r2SCAN on r2SCAN+rVV10 geometries predicts that a surface Ru atom (bonded to 9 Ru, and to 2 C of the adsorbate; 1.2 Å below the adsorbate-free surface's top heavy atom) beside the adsorbed product of the step RuCp2 → C10H9Ru* + H* (RuCp2 dissociates at a C-H bond of a ring) on Ru(0001), with a quarter layer of O in hcp hollows (2×2) (coverage 0.99 per nm²) (remark: the product may have lower forms) has a Bader atomic charge q(Ru) in the electronic ground state of 0.09 e and a QTAIM charge of Ru in the presence of the core hole, including the hole's charge of -0.20 e.